| Crystal | Space group | Case | Functional | Remark | Result |
|---|---|---|---|---|---|
| tetragonal (P42/nmc) Hf0.5Zr0.5O2 with Ti on 6.25% of the cation sites | - | clamped to the polar phase's (001) plane at +1% biaxial strain, in its own lowest orientation, one quasi-random Hf15Zr15Ti2O64 cell | r2SCAN+rVV10 | the tetragonal cell is distorted, and is tetragonal only on average | volume per cation 33.84 Å3; mean in-plane stress (tensile positive) 1.4 GPa |
| perovskite SrTiO$_3$ supercell of 4 formula units with 1 Ti replaced by W and 1 Sr removed | - | lowest arrangement found, stress-free, space group P1, pseudocubic axes a ≤ b ≤ c | PBEsol on r2SCAN+rVV10 geometries | not checked against measurements | average Born effective charge of Sr along the a axis 2.47 e; average Born effective charge of Sr along the b axis 2.52 e; Born effective charge along c averaged over all Sr ions 2.64 e; average Born effective charge of Ti along the a axis 7.26 e; average Born effective charge of Ti along the b axis 7.16 e; Born effective charge along c averaged over all Ti ions 6.68 e |
| B1 MgO with 1 substitutional Be on the Mg sublattice per 16-formula-unit supercell | - | (111) film clamped to the lattice of TiN, space group Cm | DD-PBE0 on r2SCAN+rVV10 geometries | not checked against measurements | computed bandgap energy 7.64 eV |
| amorphous In-Ga-Zn oxide (In:Ga:Zn = 4:1:1) | - | In atom (bonded to 6 O; 2.71 Å from the defect) at an O vacancy (charge 0; the missing O was bonded to 4 In; nearest metals In at 1.7 Å, In at 1.9 Å, In at 2.4 Å, In at 2.7 Å and In at 3.5 Å) | r²SCAN | not checked against measurements; a learned potential made the glass; with the core hole its sign may differ | initial-state chemical shift of the In 1s binding energy from its mean in the defect-free film 0.47 eV; initial-state In 1s core-level shift (CLS) from the same atom's binding energy in the pristine structure 0.34 eV |
| amorphous mixed oxide of indium, gallium and zinc in the atomic proportions 1:1:2 | - | O atom (bonded to 1 In and 3 Zn; to 1 Ga and 2 Zn without the defect; 2.38 Å from the defect) at interstitial H (charge -1; as a hydroxyl; nearest metals Zn at 2.4 Å, Zn at 2.5 Å, In at 2.7 Å, Zn at 2.8 Å and Zn at 3.3 Å) | HSE06 on r2SCAN geometries | such values missed their lab check; a learned potential made the glass; metals trap two of the electrons, and in HSE06 such forms are almost never as stable as charge +1; includes a lasting rearrangement of the glass | ¹⁷O QCC (C_Q) 1.70 MHz |
| capture of a free electron by vapor-phase TiF$_4$(C$_2$H$_4$) with dissociation to TiF$_4$⁻ + C$_2$H$_4$ | - | - | r2SCAN-D4//ωB97X-D3(BJ) | not checked against measurements | thermochemical threshold E$_{th}$(0 K) -0.98 eV |
| low quartz (silicon(IV) oxide) | - | interstitial Ir, net spin 0 μB at charge -1 and 1 μB at charge -2, in a metastable form at charge -2 | DD-r2SCAN | such values missed their lab check | vertical photoionisation energy for electron release from charge state -2 2.67 eV; vertical emission energy for radiative hole capture at charge state -2 7.91 eV |
| the gas-phase dissociative electron attachment e⁻ + SbMe2(NCO) → SbMe2 + NCO⁻ | - | - | B2GP-PLYP-D3(BJ)//ωB97X-D3(BJ) | not checked against measurements | thermochemical threshold E$_{th}$(0 K) 0.04 eV |
| cyclo-C(CH$_3$)CH$_2$CH$_2$CHCH adsorption structure on Rh(111) | - | - | rev-vdW-DF2 | this method missed its lab check | formation energy relative to CH$_4$(g) and H$_2$(g) 4.01 eV |
| gaseous SiMe | - | name: methylsilicon | ωB97M-V//ωB97X-D3(BJ) | - | adiabatic EA 0.70 eV |
| added W atom in a-Ta$_2$N | - | relaxed from the largest voids, mean over sites | RPBE on r2SCAN geometries | the same calculation in r2SCAN missed its lab check; a learned potential made the glass; the glass settled further at some sites; a lower path may be missing; single hops understate the barrier to diffusion | lowest hopping barrier (single jump) 1.90 eV; dissolution energy at the saddle point of the lowest-barrier hop, relative to bulk W 2.48 eV |
| hexagonal lanthanum sesquioxide | P$\bar{3}$m1, no. 164 | oxygen–lanthanum divacancy (V$_\text{O}$–V$_\text{La}$), charge -2, spin 1/2, on the O site with 4 La at a mean 2.39 Å, about Cs symmetry, nucleus: O with 6 La at 2.65 to 2.88 Å, 5.11 Å from the atom with the most spin | r2SCAN on HSE06 geometries | - | ¹⁷O quadrupolar coupling constant C$_Q$ 0.77 MHz; N↑ − N↓ in the atom's Voronoi cell 0.031 electrons |
| cobalt monoaluminide | Pm$\bar{3}$m, no. 221 | unsupported Ø 0.66 nm nanowire with [110] axial orientation, made, 12 atoms per repeat, as Al6Co6, 300 K, current along the wire | r2SCAN on rescaled PBEsol geometries | not checked against measurements | conductance in the ballistic limit 2.35 G₀; conductance per unit cross-section in the ballistic limit 0.539 ×10¹⁵ S/m²; bulk-normalized ballistic conductance per area 1.42; electrical conductivity normalized to the bulk value for the same constant relaxation time 1.25; relative contribution of the majority spin channel to the total ballistic conductance 82 % |
| gaseous SeO | - | name: selenium monoxide | PBE0-D3(BJ)//ωB97X-D3(BJ) | this method's mean absolute error is over its lab check's limit | adiabatic EA 1.40 eV |
| Ca2Pd2Ga | C2/c | r2SCAN structure, axes b < c < a | HSE06 + Boltzmann transport with a constant mean free path | the same calculation in r2SCAN missed its lab check; the mean Hall coefficient's sign depends on the scattering that is assumed; so anisotropic that a polycrystal's value can lie far from the mean | direction-averaged ordinary low-field Hall coefficient R$_H$ at 295 K (negative for electrons) 5.58 ×10⁻¹⁰ m³/C |
| Rh$_2$Si | Pnma, no. 62 | Rh vacancy, the 4c Rh site whose nearest neighbor is Si at 2.47 Å | PBEsol + dilute-defect thermodynamics | not checked against measurements | effective defect formation energy in the stoichiometric compound at low temperature 1.59 eV |